DFT results

crystal, case, functional, remark, result
Pt(111) (clean surface), "reaction Hf(NMe2)4 → Hf(NMe2)3* + NMe2* (Hf(NMe2)4 = tetrakis(dimethylamido)hafnium) at a full inhibitor layer of butanethiol (bound by BuSH → C4H9S* + ½ H2; 5.4 per nm²), less one molecule per cell,, slab cell with a surface area of 1.67 nm²", optB88-vdW//r²SCAN+rVV10, "not checked against measurements; a surface atom is drawn up, over an unknown barrier; the inhibitors move aside, over an unknown barrier", energy of the adsorbed products relative to the separated reactants 1.20 eV
fluorinated (-111) face of monoclinic-phase ZrO2 carrying 18.0 fluorine atoms per square nanometer, surface F atom (bonded to 2 Zr; 0.9 Å below the surface's top heavy atom; one of 9 alike), r²SCAN+rVV10, "the surface is metastable, as it has a lower form", shortest F-Zr bond distance 2.05 angstrom; F-Zr bond length (max) 2.33 angstrom